Computed values

all-electron r²SCAN ΔSCF on r²SCAN+rVV10 geometries run on gaseous titanium tetrachloride (TiCl4), Cl atom (bonded to Ti; one of 4 alike), isolated molecule finished: Cl 2p3/2 core-electron binding energy shift (ΔCEBE) relative to Cl bound to H in an isolated HCl molecule = -1.33 eV
binary-encounter-Bethe (BEB) theory on Hartree-Fock orbitals with an ωB97M-V threshold run on gaseous Co(CO)(NO)(NMe3), name: carbonyl(nitrosyl)(trimethylamine)cobalt (remark: not checked against measurements; its ionization threshold is unsure; spin-contaminated) finished: total EI cross section (8 eV) = 0.0729 Å², total EI cross section (10 eV) = 0.343 Å², total EI cross section (12 eV) = 0.750 Å², total EI cross section (15 eV) = 1.59 Å², total EI cross section (20 eV) = 4.32 Å², total EI cross section (30 eV) = 9.79 Å²
rev-vdW-DF2 run on a bilayer of H-MoSeTe (Te-Mo-Se from the bottom) on H-MoSeTe (Se-Mo-Te from the bottom) in AbA BaB stacking, sites lettered from the bottom, anions in capitals (remark: not checked against measurements; sensitive to the choice of valence shells) finished: interlayer distance between facing atomic planes = 3.457 Å
scalar-relativistic MP2 run on single gas-phase pair of neutral La and Re atoms, lowest electronic state found, head-on collision, by centre-of-mass energy (remark: not checked against measurements; lacks spin-orbit coupling, which matters here; less sure, as one determinant describes the pair poorly) finished: closest-approach distance at 300 eV = 1.008 Å
CCSD(T) with measured sublimation enthalpies and rev-vdW-DF2's formation energy of the solid run on the reaction MoI4(g) + 12 SiH2Cl2(g) → MoSi2(s) + 8 SiHCl3(g) + 2 SiI2(g) + 8 H2(g) finished: enthalpy change of the reaction at 298 K = -1.92 eV
DFT-r2SCAN run on RuO2 (space group P42/mnm), P migration by the interstitial mechanism, at the highest saddle for diffusion in three dimensions, P next to 5 O (remark: run without spin, though r2SCAN would give the crystal moments; rough, from a coarse k-mesh) finished: defect relaxation volume = 14.4 Å3
DFT-r2SCAN run on amorphous Ga-Zn-O with Ga:Zn = 1:1, Ga atom (bonded to 4 O; 2.37 Å from the defect) at interstitial H (charge +1; as a hydroxyl; nearest metals Ga at 2.4 Å, Zn at 2.6 Å, Ga at 3.2 Å, Zn at 3.4 Å and Zn at 3.6 Å) (remark: such values missed their lab check; a learned potential made the glass; includes a lasting rearrangement of the glass) finished: C_Q(⁷¹Ga) = 16.5 MHz, asymmetry ηQ of the quadrupole coupling tensor = 0.39
ωB97M-V/SMD//B3LYP-D4 with no outer waters run on aqueous-phase process [Ba(H₂O)₉]²⁺ + C₂H₄O₇P₂⁴⁻ → [Ba(C₂H₄O₇P₂)(H₂O)₄]²⁻ + 5 H₂O, ligand, in any protonation state: 1-hydroxyethane-1,1-diphosphonate (remark: this method missed its lab check; the method's mean absolute error on like measurements is 9.3 log units) finished: log K for binding at 25 °C = 17.7, standard Gibbs free energy change for the reaction at 25 °C = -100.8 kJ/mol